formula & space group & system & theory & remark & result \\
\hline
H-transfer step from adsorbed N2H4 to the Ir(111) surface, N2H4* → NH2NH* + H* & - & - & harmonic transition-state theory on RPBE//rev-vdW-DF2 & - & log10 k_fwd (s⁻¹) at 200 °C 6.8; log10 k_fwd (s⁻¹) at 300 °C 7.8; log10 k_fwd (s⁻¹) at 400 °C 8.5; log10 k_b (s⁻¹ per site, unit coverages) at 300 °C 5.1; log10 of the reactive uptake coefficient per gas-surface collision at T = 300 °C -3.7 \\
polar orthorhombic (Pca21) Hf0.5Zr0.5O2 with Sr on 3.12% of the cation sites and compensating vacancies on 1.56% of the O sites & - & (001) film at 0% biaxial strain, one quasi-random Zr16Hf15SrO63 cell & r2SCAN+rVV10 & not checked against measurements & unit-cell parameter a 5.262 Å; b 5.046 Å; c-axis lattice constant 5.087 Å \\
the Σ3 (22-1)/(001)[1-10] asymmetric tilt grain boundary in fluorite NiSi2 & - & - & LAK + Landauer transport & the same calculation in r2SCAN missed its lab check on pure metals' clean boundaries & specific resistance 3.49 fΩ m²; mean electron reflectivity seen from the (22-1) grain 66.0 %; mean electron reflectivity seen from the (001) grain 62.5 %; Landauer–Büttiker conductance per unit area 0.1844 ×10¹⁵ S/m² \\
an adatom of O on free-standing monolayer WSe2 (2H) under 2% biaxial tension & - & - & rev-vdW-DF2 & the same atoms are lower as another defect; not checked against measurements & binding energy of the free neutral atom to the sheet (positive if bound) 2.77 eV \\
bixbyite In2O3 & Ia-3 & Be on In's site, charge -1, on the In site with 6 O at 2.13 to 2.23 Å, atom: In with 6 O at 2.09 to 2.23 Å, 4.1 Å from the defect & r2SCAN ΔSCF & such values missed their lab check, which had only other elements & In 3d XPS chemical shift vs. the equivalent site in the defect-free crystal -0.71 eV; In 3d core-level binding energy shift relative to the average over In sites in the perfect crystal -0.75 eV; In 3d initial-state CLS vs. the equivalent site in defect-free bulk -0.72 eV; final-state contribution to the In 3d core-level shift relative to the same site in the perfect crystal 0.01 eV \\
reactant complex of the gas-phase reaction Ru(EtCp)(dmpd) + Si(OH)4 → Ru(OSi(OH)3)(EtCp) + Hdmpd & - & singlet; second reactant: a molecular model of a silanol, in a model with no Si-H; surface modeled: silica; Hdmpd: 2,4-dimethyl-1,3-pentadiene, dmpd: 2,4-dimethylpentadienyl & ωB97X-D3(BJ) & - & r(H–C) for the bond made in the reaction 2.36 Å; H-C Mayer bond order (bond formed by the reaction) 0.00 \\
CO* dissociation to C* and O* on Rh(111) at a precoverage of 6.0 CO nm⁻² & - & 1.01 nm² cell & optB88-vdW//rev-vdW-DF2 & the same calculation in rev-vdW-DF2 missed its lab check on clean surfaces' barriers & activation energy (E_a) relative to the adsorbed reactant state 3.01 eV; E_a of the reverse step, with the products adsorbed apart as the reference 1.59 eV; apparent activation barrier, referenced to the gas-phase reactant 1.14 eV; transition-state destabilization relative to the clean surface, both energies referenced to the gas (positive = less stable) 0.31 eV \\
scission of CH3NH2* into CH3NH* and H* on the (011) face of PtSi terminated by Si (axes b < a < c) & - & - & optB88-vdW//rev-vdW-DF2 & not checked against measurements & ΔE_rxn (species adsorbed separately) -0.54 eV \\
silicon oxycarbide (amorphous, 9 at% C, 0 at% H, model formula Si42C10O64) & - & reaction Si-O + H2 → Si-H + H-O of one molecule with one Si-O bond, at one 1.61 Å bond picked as typical, with the attacked Si bonded to 4 O, and the leaving O to 2 Si at an angle of 129° to the bond & PBE0-D3(BJ) on r2SCAN+rVV10 geometries & the same calculation in r2SCAN+rVV10 missed its lab check on reaction energies; the glass is a bond-switching model; the attacked bond doesn't fully break & net reaction energy E_rxn (reference: molecule in vacuum and empty glass matrix, negative values favorable) 1.35 eV \\
ring opening of cyclic C6* to a C6* chain on the Al-terminated Al3Ta(110) surface & - & chain-C6: a chain of bare carbon atoms, ring-C6: a ring of bare carbon atoms & harmonic transition-state theory on RPBE//rev-vdW-DF2 & the surface itself rearranges & log10 k_fwd (s⁻¹) at 200 °C 8.7; log10 k_fwd (s⁻¹) at 300 °C 9.6; log10 k_fwd (s⁻¹) at 400 °C 10.2; log10(k_−1/s⁻¹), reverse step, T = 300 °C -3.5 \\
bare Ru(0001) slab & - & reaction HfCpCl3 → Hf(C5H5)Cl2* + Cl* (HfCpCl3 = trichloro(cyclopentadienyl)hafnium) at a full inhibitor layer of bis(dimethylamino)dimethylsilane (bound by SiMe2(NMe2)2 → SiC6H17N2* + ½ H2; 1.9 per nm²), 1.57 nm² cell & r2SCAN+rVV10 & the inhibitors move aside, over an unknown barrier & Bader net atomic charge of the reacting Hf at the saddle point 2.02 e; Bader net atomic charge of the reacting Cl at the saddle point -0.61 e \\
amorphous Al2O3 with 7.2 OH per 100 Å² of surface & - & reaction O-H* + MoO2Cl2 → O-MoO2Cl* + HCl at a full inhibitor layer of pyridine (bound by pyridine → pyridine*; 0.9 per nm²), 1.11 nm² cell, gas at 10 Pa & transition-state theory on ωB97M-V//r2SCAN+rVV10 & not checked against measurements; one patch of a glass that a learned potential made; the slab has a lower form; with estimated vibrations & lg(r_net / s⁻¹) per site, competing pathways excluded, T = 250 °C 3.4; lg(r_net / s⁻¹) per site, competing pathways excluded, T = 400 °C 4.1; lg(r_net / s⁻¹) per site, competing pathways excluded, T = 550 °C 3.9 \\
gaseous InCl3(NHMe2)⁻ & - & doublet, anion of: trichloro(dimethylamine)indium & ωB97X-D3(BJ) & - & min. In-Cl distance (centre to ligand) 2.498 Å; longest In(center)–Cl(ligand) distance 2.551 Å; d(In–N) 2.389 Å; min ∠Cl-In-Cl 108 degrees; widest Cl–In–Cl angle 131 degrees; smallest ∠(Cl–In–N) 80 degrees \\
gaseous RuHCl2⁻ & - & triplet, anion of: dichlorohydridoruthenium & ωB97X-D3(BJ) & - & Hirshfeld charge of the ruthenium atom 0.07 e; Hirshfeld charge of the hydrogen atom -0.13 e; Hirshfeld partial charge on each chlorine atom -0.47 e; Hirshfeld ρ_s(Ru) 1.85; Hirshfeld ρ_s(H) -0.02; Hirshfeld spin on each Cl 0.09 \\
aqueous cleavage of the In-O bond of In(OH)2(H2O)-OGa(OH)2(H2O) (a cluster model of an oxide of In, Ga, Zn or Sn, such as IGZO or ITO) by HF with H3O⁺ & - & 3 further explicit waters, etchant at 1 mol/L, its parts already together, a path on which the metal first binds the new group & ωB97M-V/C-PCM//B3LYP-D4 & this method missed its lab check; includes the metal's uptake of water; the metal may hold too few waters; forms with a further bridge, which can be much lower, were left out & ΔG(separated reactants → reactant complex) at 25 °C -124.9 kJ/mol; G(TS1) − G(separated reactants) for In–F formation at 25 °C -104.1 kJ/mol; ΔG of the intermediate vs. separated reactants (bond intact, new ligand other than H2O on the metal, 25 °C) -148.6 kJ/mol; ΔG of TS2 vs. separated reactants (In–O cleavage, 25 °C) -84.4 kJ/mol; ΔG of the product complex vs. separated reactants (25 °C) -131.4 kJ/mol \\
gas-phase ion-pair formation e⁻ + SiMe2(OEt) → SiMe2⁻ + OEt⁺ (rearranged) + e⁻ & - & - & PBE0-D3(BJ)//ωB97X-D3(BJ) & not checked against measurements & thermodynamic threshold (T = 0 K) 9.58 eV \\
alpha-quartz SiO2 & P3221, No. 154 & silicon-site iridium, net spin 2 μB at charge +1 and 3 μB at charge 0, in a metastable form at charge +1 & HSE06 hybrid DFT & such barriers missed their lab check, and real ones can be far lower & Marcus-theory energy barrier to hole capture, initial charge 0 0.06 eV \\
amorphous Ga-Zn oxide (Ga:Zn = 5:1) & - & Ga atom (neighbours O at 1.81, 1.86, 1.88 and 1.93 Å; nearest metal Zn at 2.93 Å; 4.47 Å from the defect) at an O vacancy (charge +1; the missing O was bonded to 3 Ga; nearest metals Ga at 1.9 Å, Ga at 2.1 Å, Ga at 2.2 Å, Zn at 2.9 Å and Ga at 3.0 Å) & LAK on r2SCAN geometries & a learned potential made the glass; it may ionize in a larger cell; this form is never the stable one in HSE06 & s-orbital spin population in the atom's PAW sphere 0.008 electrons; p-electron spin moment of the atom within its PAW sphere 0.005 electrons; atomic d spin population ρ_d within the PAW radius 0.001 electrons \\
a-InGaZnO4 functionalized with OH at 6.9 groups/nm² & - & O atom (bonded to H and C, and to Ga of the surface; donating an H bond to O) of intact adsorbed MeOH, coverage 0.86 per nm² & HSE06 ΔSCF on r2SCAN+rVV10 geometries & its lab check passed, but had no case like this; one small patch, and a learned potential made the glass; the surface is metastable, as it has a lower form; at best metastable, as a reacted form is lower & BE(O 1s) relative to E_vac of the surface prior to adsorption (single-line experimental calibration) 538.26 eV; O 1s binding energy shift relative to the substrate peak 3.73 eV \\
O vacancy in amorphous In–Ga–Zn–O with a cation ratio In:Ga:Zn of 10:1:1 & - & 177-atom sample no. 6 & r2SCAN meta-GGA & a learned potential made the glass; not checked against measurements & arithmetic mean of the locally relaxed energies at all O sites, relative to the lowest-energy form found, at charge +2 1.42 eV; standard deviation of the energy among all O sites at charge state +2 after local relaxation only 0.65 eV \\
Si0.5Ge0.5(100)-(2×1) surface, each dimer atom capped by one H & - & etch step F2(g) → 2 F (together on its neighbour Si), with the surface's Ge-Si and Si-H parted (the first reaction of F2 near the Ge-Si dimer bond of (*Si)2(*SiH)GeH), at a site where one Ge atom starts bonded to H at 1.54, Si at 2.40, Si at 2.41, Si at 2.44 Å, 1.22 nm² cell & r2SCAN+rVV10 & not checked against measurements; one random arrangement of the alloy; other bonds change too & reaction energy referenced to the separated reactants -7.53 eV \\
2H-AlN & - & carbon in an interstitial position, charge +3, spin 1/2, about C3v symmetry, nucleus: Al with 4 N at 1.87 to 1.92 Å, 3.94 Å from the atom with the most spin, mean of 3 alike & r2SCAN on HSE06 geometries & this charge is never the stable one; a lower, rearranged state exists & ²⁷Al quadrupolar coupling constant 3.90 MHz; local spin population from Voronoi analysis 0.002 electrons \\
CuAl2 & I4/mcm, No. 140 & W impurity, rich limits set by the pure elements or spontaneous vacancies, ignoring other compounds & PBEsol on r2SCAN geometries & the same calculation in r2SCAN missed its lab check & Cu-rich equilibrium activation enthalpy of diffusion via V_Al, with its most stable site as the zero of energy 2.18 eV; activation energy for Al-vacancy-mediated diffusion at equilibrium under Al-rich conditions, referenced to the most stable site 2.54 eV \\
a-SiOₓ (x = 1.75, Si40O70 model) & - & reaction Si-Si + HF → Si-F + H-Si of one molecule with one Si-Si bond, at one 2.29 Å bond picked for a low transition state, with the attacked Si bonded to 3 O and 1 Si, and the leaving Si to 3 O and 1 Si at angles of 100°, 109° and 120° to the bond, with the molecule beside it, before it reacts & r2SCAN+rVV10 & the glass is a bond-switching model & q_Bader(attacked Si) 2.74 e; Bader charge on the leaving Si atom 2.19 e; q_Bader(F of the molecule) -0.81 e; atoms-in-molecules (AIM) net charge of the transferred hydrogen 0.76 e \\